Calculated properties

Q: What does r²SCAN+D3(BJ) give for a Ge substitutional on Se (next to 2 Ti and 1 Zr) in zirconium titanium selenide (ZrTiSe<sub>4</sub>) (P2/m) (site fraction 1/16)?
A: The a-axis lattice constant is 5.964 Å, the lattice parameter b is 3.683 Å, the c-axis lattice parameter is 6.348 Å, the ⟨d<sub>NN</sub>⟩ (dopant site, 3-fold coordination) is 2.711 Å and the relative change in mean atomic volume is -1.863 %.

Task: estimate the hybrid DFT (HSE06) result for the (110) face of BaSnBi<sub>2</sub> intermetallic (Cmcm) (d<sub>slab</sub> = 9.0 Å) (remark: doubtful: it includes the strain energy of another functional's geometry).
Answer: surface energy per unit area 0.45 J/m2

Task: estimate the DFT-PBEsol result for DyTl intermetallic (Pm-3m) (remark: doubtful: the cells may be in different spin or electronic states, so their differences needn't come from the stated change).
Answer: electronic density of states near the Fermi level (within about 0.4 eV) 3.282 states/eV per atom, spin polarization P close to the Fermi level -79.71 % and largest local magnetic moment (spin contribution) 4.620 μ_B

Task: estimate the hybrid DFT (HSE06) result for a film, in (001) orientation, of sodium titanium oxide (Na<sub>2</sub>TiO<sub>3</sub>) (thickness of about 8 Å, with substitution of the outermost Na by Li).
Answer: theoretical energy gap 5.26 eV

Task: estimate the DFT (r2SCAN) result for a neutral Ge interstitial in Ti2Fe3Ge2 (R3m) (28-atom cell, from the pure elements) (remark: doubtful: it includes the strain energy of another functional's geometry).
Answer: energy of formation 0.34 eV

Task: estimate the PBEsol+DMFT result for a neutral Mn vacancy (next to 3 Ge, 10 Mn and 2 Si) in Mn<sub>10</sub>Ge<sub>3</sub>Si<sub>3</sub> (P-62m) (32-atom host supercell).
Answer: maximum dynamically screened moment of a d shell in the paramagnetic state 3.070 μ_B and instantaneous d-shell moment (maximum over sites) 3.336 μ_B

Task: estimate the AM05 result for the (010) face of magnesium indium bromide (MgInBr<sub>3</sub>) (Pnma) (d<sub>slab</sub> = 7.8 Å).
Answer: CBM depth below vacuum 2.68 eV

Q: What does SevenNet-l3i5+D3(BJ) (machine-learned potential) give for a neutral O vacancy (next to 1 Si) in SnGeSi<sub>2</sub>O<sub>8</sub> (P-4) (24 atoms per supercell, pure elements as reference)?
A: The energy of formation is 3.56 eV.

Task: estimate the PET-MAD-S 1.6 (machine-learned potential) result for the (11-20) face of hafnium gallium carbide (Hf<sub>2</sub>GaC) (R-3m) (d<sub>slab</sub> = 8.1 Å).
Answer: surface energy per unit area 2.50 J/m2

Task: estimate the DFT-PBEsol result for a neutral Cs vacancy in Cs2Lu2Bi2S (I4/mmm) (35-atom cell).
Answer: electronic density of states near the Fermi level (within about 0.4 eV) 0.314 states/eV per atom

Task: estimate the DFT (r2SCAN) result for the (100) face of SrAg<sub>2</sub>Al<sub>2</sub> intermetallic (I4/mmm) (d<sub>slab</sub> = 6.5 Å).
Answer: E<sub>vac</sub> − E<sub>F</sub> 3.38 eV

Q: What does r²SCAN+rVV10 give for a neutral Pt vacancy (4-fold site) in yttrium manganese platinum silicide (Y<sub>2</sub>MnPt<sub>3</sub>Si<sub>4</sub>) (P-4m2) (30-atom host supercell)?
A: The electronic density of states near the Fermi level (within about 0.4 eV) is 0.389 states/eV per atom, the spin polarization P close to the Fermi level is 1.04 %, the net spin magnetic moment per cell is 9.829 μ_B and the largest local magnetic moment (spin contribution) is 3.394 μ_B.

Task: estimate the BEEF-vdW result for the (10-10) face of tantalum nickel silicide (TaNiSi) (P-62m) (d<sub>slab</sub> = 5.3 Å).
Answer: theoretical energy gap 0.00 eV

Task: estimate the PET-OMAD-S (machine-learned potential) result for a Zr substitutional on Hf (site 3 of 3) in hafnium titanium carbide (Hf<sub>5</sub>TiC<sub>6</sub>) (P4/mmm) (site fraction 1/20).
Answer: ΔE<sub>sub</sub> 0.21 eV

Q: What does PET-OMat-S (machine-learned potential) give for calcium cobalt germanide (Ca<sub>2</sub>Co<sub>5</sub>Ge<sub>4</sub>) (C2/m)?
A: The heat of formation is -0.34 eV/atom.

Task: estimate the rVV10 result for a two-dimensional (2D) nanosheet of In<sub>2</sub>TeSe (Cm) (1-layer-thick film).
Answer: effective mass of electrons 0.37 m₀